Computed values

RPBE + dilute-defect thermodynamics run on Al3Ni (Pnma), Ni vacancy (remark: the same calculation in r2SCAN missed its lab check on diffusion in compounds) finished: Arrhenius formation energy at 300 °C at exact stoichiometry = 0.97 eV, apparent defect formation energy at 300 °C, 0.2 at.% excess Al = 0.00 eV, apparent defect formation energy at 300 °C, 0.2 at.% excess Ni = 1.70 eV
RPBE//rev-vdW-DF2 run on CH3CH(CH2)NC(CH3)NC(CH2)CH2* fragmentation step giving CH3C(N)NC(CH2)CH2* + CH3CHCH2* on an Cu(111) slab (remark: not checked against measurements) finished: reaction energy with each species adsorbed separately = 0.30 eV
r²SCAN run on amorphous InGaZnO4 with a low mass density of 5.53 g cm⁻³, Zn atom (bonded to 4 O; 3.77 Å from the defect) at interstitial H (charge -1; as a hydroxyl; nearest metals Zn at 2.3 Å, In at 2.5 Å, In at 2.6 Å, In at 3.0 Å and Ga at 3.5 Å) (remark: such values missed their lab check; a learned potential made the glass; metals trap two of the electrons, and in HSE06 such forms are almost never as stable as charge +1; includes a lasting rearrangement of the glass) finished: C_Q (e²qQ/h) of ⁶⁷Zn = 42.4 MHz, quadrupolar asymmetry parameter η_Q = 0.29
rev-vdW-DF2//r2SCAN+rVV10 run on AlN(0001) surface terminated by NH2 on three quarters of the top Al and by NH3 on the remaining quarter, reaction N-H* + Ru(PhEt)(Et-chd) → N-Ru(PhEt)(Et-chd·H)* (Ru(PhEt)(Et-chd) = (1-ethyl-1,4-cyclohexadiene)(ethylbenzene)ruthenium), simulation cell cross-section 1.00 nm² (remark: r2SCAN+rVV10 missed its lab check on barriers; a lower path may exist; crowded by its periodic images; the polar slab has an unscreened field) finished: ΔE‡ (from the adsorbed state) = 2.75 eV
HSE run on O vacancy near the amorphous HfO2/amorphous SiO2 interface, 5.5 Å into the amorphous HfO2 from interface 1, total charge +1, reaction: H in the O vacancy → the vacancy + H on a nearby anion (remark: one path at one site in one model; not checked against measurements) finished: forward energy barrier = 2.84 eV
r2SCAN+rVV10 run on normal-density amorphous SiO2 generated by bond switching, one triplet O2 molecule, energetically preferred site in one glass model, centered 3.02 Å from the nearest atom of the unperturbed network, closest approach O–O at 3.02 Å (remark: not checked against measurements; the glass is a bond-switching model; the search can miss sites where the gas takes an electron or reacts) finished: ΔE_sol (free gas → dissolved state, negative if exothermic) = -0.32 eV, zero-point correction to the dissolution energy = 0.02 eV
HSE06 on r2SCAN+rVV10 geometries run on zinc blende ZnO doped with 25% Mg on the cation sites, zero pressure, one Zn36Mg12O48 SQS (remark: not checked against measurements) finished: valence band offset relative to the wurtzite phase (anion-aligned) = 0.00 eV, lowest unoccupied level relative to that of the wurtzite phase, aligned at the anions = -0.11 eV
DFT-LDA run on gadolinium-doped wurtzite Ga0.75Sc0.25N (8.33% of cation sites), unstressed, one Ga32Sc12Gd4N48 SQS, uniform polarity inversion across the flat-layer hexagonal state (remark: the same calculation in r2SCAN+rVV10 missed its lab check; real films switch at far lower fields) finished: E_c (intrinsic, max. path slope, forward) = 20.7 MV/cm, theoretical intrinsic coercivity from the steepest slope of the polarization-reversal path, backward = 20.2 MV/cm